Computed values

When ilmenite-type CaSnO3 is calculated with r²SCAN, the mean electron mass is 0.40 electron masses.

We ran r²SCAN+rVV10 on Rb2PdBr3F in Amm2 and found that its mean electron mass is 0.81 electron masses.

We ran r²SCAN+U+rVV10 on KTiCl4 in C2/c and found that its mean electron mass is 5.50 electron masses.

We ran r²SCAN+rVV10 on K2Se2 in P-62m and found that its mean electron mass is 0.38 electron masses.

When Ba2MnRuO6 in C2/m is calculated with r²SCAN+U, the mean electron mass is 2.90 electron masses.

We ran r²SCAN+rVV10 on Tl2LaPuSe4 in P2/m and found that its mean electron mass is 24.00 electron masses.

When Co2(SeO3)F2 in Pnma is calculated with r²SCAN+U, the mean electron mass is 21.00 electron masses.

We ran r²SCAN on 2H-AgGaO2 in P63/mmc and found that its mean electron mass is 0.36 electron masses.

When CsKWS4 in P21/m is calculated with r²SCAN+rVV10, the mean electron mass is 2.00 electron masses.

We ran r²SCAN on Ca3C3Se in P-6m2 and found that its mean electron mass is 1.30 electron masses.

When BaGeTeO6 in P-31c is calculated with r²SCAN, the mean electron mass is 0.51 electron masses.

When CmSb5O12 in R-3m is calculated with r²SCAN, the mean electron mass is 1.60 electron masses.

We ran r²SCAN+rVV10 on CsTlGeOS2 in C2/m and found that its mean electron mass is 0.77 electron masses.

We ran r²SCAN on Na2Pb2MgO6 in C2/m and found that its mean electron mass is 0.37 electron masses.

We ran r²SCAN on TlInO3 in R-3 and found that its mean electron mass is 0.12 electron masses.

When AgScSnSe3 in Pnma is calculated with r²SCAN+rVV10, the mean electron mass is 1.10 electron masses.